DFT results

Crystal, System, Theory, Remark, Result
clean tungsten (110) surface, "reaction [C4H9S]* + TaCl5 → Cl* + [C4H9S]TaCl4 at a full inhibitor layer of butanethiol (bound by BuSH → C4H9S* + ½ H2; 6.1 per nm²), less one molecule per cell,, 1.48 nm² cell", optB88-vdW//r2SCAN+rVV10, not checked against measurements; other bonds change too; the reference layer relaxed to a lower form; the top may be a constrained point on the way into the layer, transition-state energy (relative to the separated reactants) 0.11 eV
"aminated (001) surface of monoclinic HfO2 with bridging NH2 and OH densities of 3.8 and 3.8 nm⁻², respectively", "reaction O-H* + MoCl5 → O-MoCl4* + HCl, 1.06 nm² cell", rev-vdW-DF2//r2SCAN+rVV10, r2SCAN+rVV10 missed its lab check on barriers; the slab has a lower form, transition-state energy (relative to the separated reactants) -0.99 eV; largest barrier from a minimum on the path itself 0.88 eV
clean copper (111) surface, "reaction Si(OH)(OtBu)3 → C12H27O4Si* + H* (by O-H scission; Si(OH)(OtBu)3 = tris(tert-butoxy)(hydroxy)silane) at a full inhibitor layer of butanethiol (bound by BuSH → C4H9S* + ½ H2; 6.1 per nm²), less one molecule per cell,, 1.48 nm² cell", r2SCAN+rVV10, "not checked against measurements; a surface atom is drawn up, over an unknown barrier; from a constrained structure, not a true saddle; the inhibitors move aside, over an unknown barrier", "transition-state energy (relative to the separated reactants) 3.12 eV; activation barrier (from the adsorbed state) 3.75 eV; shift of the transition-state energy by the inhibitor (inhibited less uninhibited surface, each at its best site) 3.54 eV"
amorphous SiO2 with 4.1 OH per nm², "reaction O-H* + SiH2I2 → O-SiH2I* + HI at a full inhibitor layer of (dimethylamino)trimethylsilane (bound by SiMe3(NMe2) + H* → SiC3H9* + C2H7N; 2.8 per nm²), less one molecule per cell,, 1.45 nm² cell", ωB97M-V//r2SCAN+rVV10, "not checked against measurements; from a constrained structure, not a true saddle; one patch of a glass that a learned potential made; the slab has a lower form", "transition-state energy (relative to the separated reactants) 0.29 eV; activation barrier (from the adsorbed state) 0.89 eV; shift of the transition-state energy by the inhibitor (inhibited less uninhibited surface, each at its best site) 0.06 eV"
pristine TiN(100), "reaction MoCl5 → MoCl4* + Cl* at a full inhibitor layer of methanesulfonic acid (bound by MeSO3H → CH3SO3* + ½ H2; 5.6 per nm²), 1.78 nm² cell", optB88-vdW//r2SCAN+rVV10, "not checked against measurements; from a constrained structure, not a true saddle", "transition-state energy (relative to the separated reactants) 3.41 eV; shift of the transition-state energy by the inhibitor (inhibited less uninhibited surface, each at its best site) 8.48 eV"
clean ruthenium (0001) surface, "reaction Ru(EtCp)2 → C14H17Ru* + H* (by C-H scission; Ru(EtCp)2 = bis(ethylcyclopentadienyl)ruthenium) at a full inhibitor layer of 1,3-diisopropylimidazol-2-ylidene (bound by IiPr → C9H15N2* + ½ H2; 1.9 per nm²), 1.57 nm² cell", r2SCAN+rVV10, not checked against measurements, "transition-state energy (relative to the separated reactants) 0.61 eV; activation barrier (from the adsorbed state) 1.28 eV; shift of the transition-state energy by the inhibitor (inhibited less uninhibited surface, each at its best site) 2.91 eV; reaction energy (from the separated reactants to the adsorbed products) 0.08 eV"